Computed values

We ran PBEsol + non-self-consistent spin-orbit coupling on rescaled r²SCAN geometries on hexagonal Pd2 Si1 [P-62m, No. 189] (remark: not checked against measurements) and found that its bulk ballistic G/A along [2-1-10] (T = 300 K) is 0.350 ×10¹⁵ S/m².
We ran RPBE on rescaled r²SCAN geometries on hexagonal Mo1 P1 [P-6m2, No. 187] (remark: not checked against measurements) and found that its bulk ballistic G/A along [10-10] (T = 300 K) is 0.597 ×10¹⁵ S/m².
When tetragonal Nb1 P1 [I4₁md, No. 109] is calculated with RPBE on rescaled r²SCAN geometries (remark: not checked against measurements), the bulk ballistic G/A along [100] (T = 300 K) is 0.0620 ×10¹⁵ S/m².
We ran DFT (r2SCAN) on cubic Al3 Sc1 [Pm-3m, No. 221] (remark: not checked against measurements) and found that its bulk ballistic G/A along [1-10] (T = 300 K) is 0.571 ×10¹⁵ S/m².
We ran PBEsol + non-self-consistent spin-orbit coupling on rescaled r²SCAN geometries on WC [P-6m2] (remark: not checked against measurements) and found that its bulk ballistic G/A along [10-10] (T = 300 K) is 0.298 ×10¹⁵ S/m².
We ran DFT (r2SCAN) on MoSi2 [I4/mmm] (remark: not checked against measurements) and found that its bulk ballistic G/A along [110] (T = 300 K) is 0.113 ×10¹⁵ S/m².
We ran PBEsol on rescaled r²SCAN geometries on cubic Al1 Ni1 [Pm-3m, No. 221] (remark: not checked against measurements) and found that its bulk ballistic G/A along [011] (T = 300 K) is 1.03 ×10¹⁵ S/m².
When cubic Ru1 Si1 [Pm-3m, No. 221] is calculated with DFT (r2SCAN) (remark: not checked against measurements), the bulk ballistic G/A along [001] (T = 300 K) is 0.433 ×10¹⁵ S/m².
We ran PBEsol + non-self-consistent spin-orbit coupling on rescaled r²SCAN geometries on cubic Nb [Im-3m, No. 229] (remark: not checked against measurements) and found that its bulk ballistic G/A along [100] (T = 300 K) is 1.97 ×10¹⁵ S/m².
When orthorhombic Ni1 Si1 [Pnma, No. 62] is calculated with PBEsol on rescaled r²SCAN geometries (remark: not checked against measurements), the bulk ballistic G/A along [100] (T = 300 K) is 0.654 ×10¹⁵ S/m².
When tetragonal As1 Nb1 [I4₁md, No. 109] is calculated with RPBE on rescaled r²SCAN geometries (remark: not checked against measurements), the bulk ballistic G/A along [11-1] (T = 300 K) is 0.0319 ×10¹⁵ S/m².
When cubic Al1 Ru1 [Pm-3m, No. 221] is calculated with PBEsol on rescaled r²SCAN geometries (remark: not checked against measurements), the bulk ballistic G/A along [110] (T = 300 K) is 1.37 ×10¹⁵ S/m².
When Co [Fm-3m] is calculated with RPBE on rescaled PBEsol geometries (remark: not checked against measurements), the bulk ballistic G/A along [100] (T = 300 K) is 1.64 ×10¹⁵ S/m².
We ran RPBE on rescaled r²SCAN geometries on cubic Co1 Si1 [P2₁3, No. 198] (remark: not checked against measurements) and found that its bulk ballistic G/A along [110] (T = 300 K) is 0.0755 ×10¹⁵ S/m².
We ran RPBE on rescaled r²SCAN geometries on NiSi2 [Fm-3m] (remark: not checked against measurements) and found that its bulk ballistic G/A along [1-21] (T = 300 K) is 0.620 ×10¹⁵ S/m².
We ran PBEsol + non-self-consistent spin-orbit coupling on rescaled r²SCAN geometries on cubic Ir [Fm-3m, No. 225] (remark: not checked against measurements) and found that its bulk ballistic G/A along [100] (T = 300 K) is 1.95 ×10¹⁵ S/m².